Computed values

## Mg2Pd5Cu (P4/mmm)
r²SCAN results
volume: 14.8 Å3/atom

## Sc2ZnN (Cmcm)
r2SCAN, with the LDA for the positron results
lifetime of delocalized positrons in the perfect lattice: 160 ps

## Sc4TaN5 (P63/mmc), (10-12) surface
r2SCAN+rVV10 results
work function φ: 3.44 eV

## hexagonal Bi$_3$La$_5$ (P6$_3$/mcm)
the RPA on formation and cohesion (on r2SCAN's orbitals) results
RPA-calculated E$_{form}$: -0.97 eV/atom